Simulation summary

Calculations on gaseous Nb(SH)4 (name: tetrakis(sulfanyl)niobium) with binary-encounter-Bethe (BEB) theory on G0W0 levels//ωB97X-D3(BJ) (remark: not checked against measurements) yield a Maxwellian EII rate coefficient at kT_e = 2 eV of 1e-15 m³/s, a Maxwellian EII rate coefficient at kT_e = 3 eV of 7.3e-15 m³/s, a Maxwellian EII rate coefficient at kT_e = 5 eV of 4.2e-14 m³/s and a Maxwellian EII rate coefficient at kT_e = 10 eV of 1.9e-13 m³/s.
Calculations on gaseous AlMe3(NHMe2) (name: (dimethylamine)trimethylaluminium) with binary-encounter-Bethe (BEB) theory on G0W0 levels//ωB97X-D3(BJ) (remark: not checked against measurements) yield a Maxwellian EII rate coefficient at kT_e = 2 eV of 6.4e-16 m³/s, a Maxwellian EII rate coefficient at kT_e = 3 eV of 5e-15 m³/s, a Maxwellian EII rate coefficient at kT_e = 5 eV of 3.2e-14 m³/s and a Maxwellian EII rate coefficient at kT_e = 10 eV of 1.6e-13 m³/s.
With binary-encounter-Bethe (BEB) theory on G0W0 levels//ωB97X-D3(BJ), we obtain for gaseous InMe(OEt) (name: ethoxo(methyl)indium) (remark: not checked against measurements) a Maxwellian EII rate coefficient at kT_e = 2 eV of 6.5e-16 m³/s, a Maxwellian EII rate coefficient at kT_e = 3 eV of 4.2e-15 m³/s, a Maxwellian EII rate coefficient at kT_e = 5 eV of 2.4e-14 m³/s and a Maxwellian EII rate coefficient at kT_e = 10 eV of 1.1e-13 m³/s.
Calculations on gaseous SiF2 (name: silicon difluoride) with binary-encounter-Bethe (BEB) theory on G0W0 levels//ωB97X-D3(BJ) (remark: not checked against measurements) yield a Maxwellian EII rate coefficient at kT_e = 2 eV of 6.1e-17 m³/s, a Maxwellian EII rate coefficient at kT_e = 3 eV of 5.9e-16 m³/s, a Maxwellian EII rate coefficient at kT_e = 5 eV of 4.5e-15 m³/s and a Maxwellian EII rate coefficient at kT_e = 10 eV of 2.8e-14 m³/s.
With binary-encounter-Bethe (BEB) theory on G0W0 levels//ωB97X-D3(BJ), we obtain for gaseous OsS3 (name: osmium trisulfide) (remark: not checked against measurements) a Maxwellian EII rate coefficient at kT_e = 2 eV of 6.7e-16 m³/s, a Maxwellian EII rate coefficient at kT_e = 3 eV of 5.1e-15 m³/s, a Maxwellian EII rate coefficient at kT_e = 5 eV of 3e-14 m³/s and a Maxwellian EII rate coefficient at kT_e = 10 eV of 1.4e-13 m³/s.
Calculations on gaseous Rh(CO)(CNMe) (name: carbonyl(methyl isocyanide)rhodium) with binary-encounter-Bethe (BEB) theory on G0W0 levels//ωB97X-D3(BJ) (remark: not checked against measurements) yield a Maxwellian EII rate coefficient at kT_e = 2 eV of 1.5e-15 m³/s, a Maxwellian EII rate coefficient at kT_e = 3 eV of 7.6e-15 m³/s, a Maxwellian EII rate coefficient at kT_e = 5 eV of 3.4e-14 m³/s and a Maxwellian EII rate coefficient at kT_e = 10 eV of 1.4e-13 m³/s.
Calculations on gaseous AlS (name: aluminium monosulfide) with binary-encounter-Bethe (BEB) theory on G0W0 levels//ωB97X-D3(BJ) (remark: not checked against measurements) yield a Maxwellian EII rate coefficient at kT_e = 2 eV of 6.4e-16 m³/s, a Maxwellian EII rate coefficient at kT_e = 3 eV of 4.2e-15 m³/s, a Maxwellian EII rate coefficient at kT_e = 5 eV of 2.1e-14 m³/s and a Maxwellian EII rate coefficient at kT_e = 10 eV of 8.3e-14 m³/s.
With binary-encounter-Bethe (BEB) theory on G0W0 levels//ωB97X-D3(BJ), we obtain for gaseous Hf(MeCp)Me(OMe) (name: methoxo(methyl)(methylcyclopentadienyl)hafnium) (remark: not checked against measurements) a Maxwellian EII rate coefficient at kT_e = 2 eV of 2.2e-15 m³/s, a Maxwellian EII rate coefficient at kT_e = 3 eV of 1.1e-14 m³/s, a Maxwellian EII rate coefficient at kT_e = 5 eV of 5.3e-14 m³/s and a Maxwellian EII rate coefficient at kT_e = 10 eV of 2.3e-13 m³/s.
Calculations on gaseous SbCl3(OMe2) (name: trichloro(dimethyl ether)antimony) with binary-encounter-Bethe (BEB) theory on Hartree-Fock orbitals with an ωB97M-V threshold (remark: not checked against measurements) yield a Maxwellian EII rate coefficient at kT_e = 2 eV of 3.5e-16 m³/s, a Maxwellian EII rate coefficient at kT_e = 3 eV of 3.3e-15 m³/s, a Maxwellian EII rate coefficient at kT_e = 5 eV of 2.4e-14 m³/s and a Maxwellian EII rate coefficient at kT_e = 10 eV of 1.3e-13 m³/s.
With binary-encounter-Bethe (BEB) theory on Hartree-Fock orbitals with an ωB97M-V threshold, we obtain for gaseous SbMe2(NHtBu) (name: (tert-butylamido)dimethylantimony) (remark: not checked against measurements) a Maxwellian EII rate coefficient at kT_e = 2 eV of 8.6e-16 m³/s, a Maxwellian EII rate coefficient at kT_e = 3 eV of 5.8e-15 m³/s, a Maxwellian EII rate coefficient at kT_e = 5 eV of 3.4e-14 m³/s and a Maxwellian EII rate coefficient at kT_e = 10 eV of 1.7e-13 m³/s.
With binary-encounter-Bethe (BEB) theory on G0W0 levels//ωB97X-D3(BJ), we obtain for gaseous ZrCl(NMe2)2 (name: chlorobis(dimethylamido)zirconium) (remark: not checked against measurements) a Maxwellian EII rate coefficient at kT_e = 2 eV of 1.7e-15 m³/s, a Maxwellian EII rate coefficient at kT_e = 3 eV of 9.2e-15 m³/s, a Maxwellian EII rate coefficient at kT_e = 5 eV of 4.6e-14 m³/s and a Maxwellian EII rate coefficient at kT_e = 10 eV of 2e-13 m³/s.
Calculations on gaseous SiF(NH2) (name: amidofluorosilicon) with binary-encounter-Bethe (BEB) theory on G0W0 levels//ωB97X-D3(BJ) (remark: not checked against measurements) yield a Maxwellian EII rate coefficient at kT_e = 2 eV of 2e-16 m³/s, a Maxwellian EII rate coefficient at kT_e = 3 eV of 1.5e-15 m³/s, a Maxwellian EII rate coefficient at kT_e = 5 eV of 9.4e-15 m³/s and a Maxwellian EII rate coefficient at kT_e = 10 eV of 4.7e-14 m³/s.
With binary-encounter-Bethe (BEB) theory on G0W0 levels//ωB97X-D3(BJ), we obtain for gaseous SiH2(SH) (name: dihydrido(sulfanyl)silicon) (remark: not checked against measurements) a Maxwellian EII rate coefficient at kT_e = 2 eV of 4.2e-16 m³/s, a Maxwellian EII rate coefficient at kT_e = 3 eV of 2.9e-15 m³/s, a Maxwellian EII rate coefficient at kT_e = 5 eV of 1.6e-14 m³/s and a Maxwellian EII rate coefficient at kT_e = 10 eV of 7.4e-14 m³/s.
With binary-encounter-Bethe (BEB) theory on G0W0 levels//ωB97X-D3(BJ), we obtain for gaseous AuCl (name: gold monochloride) (remark: not checked against measurements) a Maxwellian EII rate coefficient at kT_e = 2 eV of 3e-16 m³/s, a Maxwellian EII rate coefficient at kT_e = 3 eV of 2.5e-15 m³/s, a Maxwellian EII rate coefficient at kT_e = 5 eV of 1.6e-14 m³/s and a Maxwellian EII rate coefficient at kT_e = 10 eV of 7.8e-14 m³/s.
Calculations on gaseous FeCpMe(CO)2 (name: dicarbonyl(cyclopentadienyl)(methyl)iron) with binary-encounter-Bethe (BEB) theory on G0W0 levels//ωB97X-D3(BJ) (remark: not checked against measurements) yield a Maxwellian EII rate coefficient at kT_e = 2 eV of 7.9e-16 m³/s, a Maxwellian EII rate coefficient at kT_e = 3 eV of 5.3e-15 m³/s, a Maxwellian EII rate coefficient at kT_e = 5 eV of 3.1e-14 m³/s and a Maxwellian EII rate coefficient at kT_e = 10 eV of 1.6e-13 m³/s.
Calculations on gaseous PbMe2 (name: dimethyllead) with binary-encounter-Bethe (BEB) theory on G0W0 levels//ωB97X-D3(BJ) (remark: not checked against measurements; too low, as an outer core shell is left out) yield a Maxwellian EII rate coefficient at kT_e = 2 eV of 8.1e-16 m³/s, a Maxwellian EII rate coefficient at kT_e = 3 eV of 4.8e-15 m³/s, a Maxwellian EII rate coefficient at kT_e = 5 eV of 2.4e-14 m³/s and a Maxwellian EII rate coefficient at kT_e = 10 eV of 1e-13 m³/s.
Calculations on gaseous HfEt(NMe2) (name: (dimethylamido)(ethyl)hafnium) with binary-encounter-Bethe (BEB) theory on G0W0 levels//ωB97X-D3(BJ) (remark: not checked against measurements; the spin-orbit correction may lower a closed shell slightly too much) yield a Maxwellian EII rate coefficient at kT_e = 2 eV of 2.9e-15 m³/s, a Maxwellian EII rate coefficient at kT_e = 3 eV of 1.3e-14 m³/s, a Maxwellian EII rate coefficient at kT_e = 5 eV of 5.1e-14 m³/s and a Maxwellian EII rate coefficient at kT_e = 10 eV of 1.9e-13 m³/s.
With binary-encounter-Bethe (BEB) theory on G0W0 levels//ωB97X-D3(BJ), we obtain for gaseous FeI (name: iron monoiodide) (remark: not checked against measurements; a ground state's spin is unsure) a Maxwellian EII rate coefficient at kT_e = 2 eV of 8.4e-16 m³/s, a Maxwellian EII rate coefficient at kT_e = 3 eV of 5.1e-15 m³/s, a Maxwellian EII rate coefficient at kT_e = 5 eV of 2.4e-14 m³/s and a Maxwellian EII rate coefficient at kT_e = 10 eV of 9.5e-14 m³/s.
Calculations on gaseous RhCp(NMe3) (name: (cyclopentadienyl)(trimethylamine)rhodium) with binary-encounter-Bethe (BEB) theory on G0W0 levels//ωB97X-D3(BJ) (remark: not checked against measurements) yield a Maxwellian EII rate coefficient at kT_e = 2 eV of 3.6e-15 m³/s, a Maxwellian EII rate coefficient at kT_e = 3 eV of 1.7e-14 m³/s, a Maxwellian EII rate coefficient at kT_e = 5 eV of 7.1e-14 m³/s and a Maxwellian EII rate coefficient at kT_e = 10 eV of 2.8e-13 m³/s.
With binary-encounter-Bethe (BEB) theory on G0W0 levels//ωB97X-D3(BJ), we obtain for gaseous RuCl2(NH2) (name: amidodichlororuthenium) (remark: not checked against measurements) a Maxwellian EII rate coefficient at kT_e = 2 eV of 5.3e-16 m³/s, a Maxwellian EII rate coefficient at kT_e = 3 eV of 4.1e-15 m³/s, a Maxwellian EII rate coefficient at kT_e = 5 eV of 2.5e-14 m³/s and a Maxwellian EII rate coefficient at kT_e = 10 eV of 1.2e-13 m³/s.
Calculations on gaseous Sn(NEtMe)3 (name: tris(ethylmethylamido)tin) with binary-encounter-Bethe (BEB) theory on G0W0 levels//ωB97X-D3(BJ) (remark: not checked against measurements) yield a Maxwellian EII rate coefficient at kT_e = 2 eV of 1.9e-15 m³/s, a Maxwellian EII rate coefficient at kT_e = 3 eV of 1.1e-14 m³/s, a Maxwellian EII rate coefficient at kT_e = 5 eV of 6.3e-14 m³/s and a Maxwellian EII rate coefficient at kT_e = 10 eV of 3e-13 m³/s.
With binary-encounter-Bethe (BEB) theory on Hartree-Fock orbitals with an ωB97M-V threshold, we obtain for gaseous Ru(vtms)(CO)4 (name: tetracarbonyl(vinyltrimethylsilane)ruthenium) (remark: not checked against measurements) a Maxwellian EII rate coefficient at kT_e = 2 eV of 7.4e-16 m³/s, a Maxwellian EII rate coefficient at kT_e = 3 eV of 5.4e-15 m³/s, a Maxwellian EII rate coefficient at kT_e = 5 eV of 3.5e-14 m³/s and a Maxwellian EII rate coefficient at kT_e = 10 eV of 1.9e-13 m³/s.
Calculations on gaseous Co(CO)(NO)(SMe2) (name: carbonyl(dimethyl sulfide)(nitrosyl)cobalt) with binary-encounter-Bethe (BEB) theory on Hartree-Fock orbitals with an ωB97M-V threshold (remark: not checked against measurements; its ionization threshold is unsure; spin-contaminated) yield a Maxwellian EII rate coefficient at kT_e = 2 eV of 6.9e-16 m³/s, a Maxwellian EII rate coefficient at kT_e = 3 eV of 3.8e-15 m³/s and a Maxwellian EII rate coefficient at kT_e = 5 eV of 2e-14 m³/s.
Calculations on gaseous SnH2(iPr) (name: dihydrido(isopropyl)tin) with binary-encounter-Bethe (BEB) theory on G0W0 levels//ωB97X-D3(BJ) (remark: not checked against measurements) yield a Maxwellian EII rate coefficient at kT_e = 2 eV of 6.7e-16 m³/s, a Maxwellian EII rate coefficient at kT_e = 3 eV of 4.4e-15 m³/s, a Maxwellian EII rate coefficient at kT_e = 5 eV of 2.5e-14 m³/s and a Maxwellian EII rate coefficient at kT_e = 10 eV of 1.1e-13 m³/s.